First-principles data

| Crystal | Space group | Case | Method | Calculated E_gap [eV] | measured |
|---|---|---|---|---|---|
| LaPdSn2 intermetallic | #63 | (001) facet, 6.9 Å film | r²SCAN | 0.00 | - |
| yttrium manganese gallium boride (Y2Mn2Ga2B) | #12 | - | GGA-PBEsol | 0.00 | - |
| alpha-RhBi2 | - | (001) facet, 12.3 Å film | HSE | 0.00 | bulk RhBi2 (phase not stated): band gap = 0 eV (a metal, no gap) |
| PdAgSn4 intermetallic | #123 | (101) facet, 3.8 Å film | HSE | 0.00 | - |